r²SCAN gives polar orthorhombic (Pca21) ZrO2 with Y on 6.25% of the cation sites and F on 3.12% of the anion sites (stress-free, one quasi-random Zr30Y2O62F2 cell, uniform polarization reversal through the tetragonal structure) (remark: not checked against measurements) an energy barrier to polarisation reversal, ΔE_b of 42.1 meV per formula unit, an E_reversed − E_initial (dopants fixed in place) of 10.6 meV per formula unit and a P_sp (half the switching charge along c) of 47.8 μC/cm2.